CsMg6Ti11Cd3ZnB30 (space group P3m1, No. 156) by DFT (r2SCAN) => formation energy -0.70 eV atom⁻¹
Nb16InPbSi6C8 (space group P-62m) by DFT (r2SCAN) => formation energy -0.56 eV atom⁻¹